Calculated properties

Crystal, Space group, Method, Result
C₆H₁₈SSi₂, C2/c, r2SCAN+rVV10, avg. Bader vol. (Si) 4.8 Å3; avg. Bader vol. (C) 14.5 Å3; avg. Bader vol. (H) 7.3 Å3; avg. Bader vol. (S) 33.8 Å3
HfTiNi₄Al₂, P-6m2, DFT-r2SCAN, avg. Bader vol. (Hf) 13.5 Å3; avg. Bader vol. (Ti) 10.0 Å3; avg. Bader vol. (Ni) 17.8 Å3; avg. Bader vol. (Al) 7.2 Å3
Rb₄Pt₂AsP, Amm2, r2SCAN+rVV10, avg. Bader vol. (Rb) 26.7 Å3; avg. Bader vol. (Pt) 29.8 Å3; avg. Bader vol. (As) 32.9 Å3; avg. Bader vol. (P) 29.9 Å3
K₅BiO₅, C2, DFT-r2SCAN, avg. Bader vol. (K) 20.6 Å3; avg. Bader vol. (Bi) 15.7 Å3; avg. Bader vol. (O) 18.3 Å3
Gd(NO₃)₃·6H₂O, P-1, r2SCAN+rVV10, avg. Bader vol. (N) 5.7 Å3; avg. Bader vol. (H) 1.8 Å3; avg. Bader vol. (Gd) 13.7 Å3; avg. Bader vol. (O) 15.8 Å3
LaNi₂Sn, Pnma, DFT-r2SCAN, avg. Bader vol. (La) 22.6 Å3; avg. Bader vol. (Ni) 16.6 Å3; avg. Bader vol. (Sn) 22.7 Å3
Nb₄Cr₂Al₃C₃, C2/c, DFT-r2SCAN, avg. Bader vol. (Nb) 14.3 Å3; avg. Bader vol. (Cr) 11.5 Å3; avg. Bader vol. (Al) 16.8 Å3; avg. Bader vol. (C) 10.7 Å3
Hf4Mo2Ga3C3, C2/c, DFT-r2SCAN, avg. Bader vol. (Hf) 13.2 Å3; avg. Bader vol. (Mo) 14.8 Å3; avg. Bader vol. (Ga) 20.2 Å3; avg. Bader vol. (C) 11.8 Å3
C₁₁H₇ClO₃, P-1, r2SCAN+rVV10, avg. Bader vol. (C) 9.1 Å3; avg. Bader vol. (H) 6.0 Å3; avg. Bader vol. (O) 15.7 Å3; avg. Bader vol. (Cl) 29.7 Å3
MoInSn, Fddd, DFT-r2SCAN, avg. Bader vol. (Mo) 18.0 Å3; avg. Bader vol. (In) 21.8 Å3; avg. Bader vol. (Sn) 23.9 Å3
Ta4RhSi, P4/mcc, DFT-r2SCAN, avg. Bader vol. (Ta) 16.2 Å3; avg. Bader vol. (Rh) 17.9 Å3; avg. Bader vol. (Si) 16.8 Å3
AlVO₃, Pnma, r2SCAN+U, avg. Bader vol. (Al) 3.1 Å3; avg. Bader vol. (V) 8.1 Å3; avg. Bader vol. (O) 11.1 Å3
Na₃AlP₂, Ibam, DFT-r2SCAN, avg. Bader vol. (Na) 10.8 Å3; avg. Bader vol. (Al) 6.5 Å3; avg. Bader vol. (P) 47.5 Å3
Li₅AlS₄, Pmmn, DFT-r2SCAN, avg. Bader vol. (Li) 3.7 Å3; avg. Bader vol. (Al) 5.0 Å3; avg. Bader vol. (S) 38.9 Å3
Ni₂PtAu, P4/mmm, DFT-r2SCAN, avg. Bader vol. (Ni) 10.3 Å3; avg. Bader vol. (Pt) 16.5 Å3; avg. Bader vol. (Au) 17.2 Å3
Rb₂BaNpS₄, P2/m, r2SCAN+rVV10, avg. Bader vol. (Rb) 29.3 Å3; avg. Bader vol. (Ba) 26.9 Å3; avg. Bader vol. (Np) 20.2 Å3; avg. Bader vol. (S) 35.1 Å3
K₂Na₂IrO₄, P2₁/c, DFT-r2SCAN, avg. Bader vol. (K) 19.7 Å3; avg. Bader vol. (Na) 8.2 Å3; avg. Bader vol. (Ir) 22.1 Å3; avg. Bader vol. (O) 16.1 Å3
La4Mg3Pd, P4/mmm, DFT-r2SCAN, avg. Bader vol. (La) 29.8 Å3; avg. Bader vol. (Mg) 28.8 Å3; avg. Bader vol. (Pd) 31.2 Å3
C₁₆H₂₂O₁₀Pb₂, P-1, r2SCAN+rVV10, avg. Bader vol. (Pb) 23.3 Å3; avg. Bader vol. (H) 6.2 Å3; avg. Bader vol. (C) 8.7 Å3; avg. Bader vol. (O) 15.6 Å3
FeZrBr6, C2/c, r2SCAN+U+rVV10, avg. Bader vol. (Fe) 11.8 Å3; avg. Bader vol. (Zr) 12.6 Å3; avg. Bader vol. (Br) 35.0 Å3
ordered Zr₀.₅Ti₀.₅Co₂, F-43m, DFT-r2SCAN, avg. Bader vol. (Zr) 13.4 Å3; avg. Bader vol. (Ti) 10.7 Å3; avg. Bader vol. (Co) 13.8 Å3
MgFeGe2O6, P21/c, r2SCAN+U, avg. Bader vol. (Mg) 4.8 Å3; avg. Bader vol. (Fe) 9.4 Å3; avg. Bader vol. (Ge) 7.9 Å3; avg. Bader vol. (O) 14.3 Å3
Sr₃Pd₄Ge₂, C2/m, DFT-r2SCAN, avg. Bader vol. (Sr) 19.9 Å3; avg. Bader vol. (Pd) 27.0 Å3; avg. Bader vol. (Ge) 22.7 Å3
MgMnSbO₆, P-31c, r2SCAN+U, avg. Bader vol. (Mg) 4.9 Å3; avg. Bader vol. (Mn) 6.5 Å3; avg. Bader vol. (Sb) 8.9 Å3; avg. Bader vol. (O) 12.7 Å3